LiGd3Ag4 in Im-3m by PET-OMat-S (machine-learned potential) -> formation energy per atom -0.2 eV per atom